Computed values

Crystal & System & Functional & Remark & ¹⁷O quadrupolar coupling constant C_Q [MHz] \\
\hline
amorphous InGaZnO$_4$ generated with a cooling rate of 270 K/ps & O atom (bonded to 1 In and 2 Ga at 1.84 to 2.09 Å), defect-free, melt-quenched sample 5 & HSE06 on r2SCAN geometries & such values missed their lab check; a learned potential made the glass & 5.71 \\